Task: estimate the DD-RSH-CAM result for a Rh-on-Al substitution ($\mathrm{Rh_{Al}}$) in sapphire (Al$_{2}$O$_{3}$) (remark: less sure for a partly filled d or f shell; the host's gap may be too wide).
Answer: (2−/4−) charge transition level above the VBM 9.35 eV and (2−/4−) charge transition level below the CBM 0.63 eV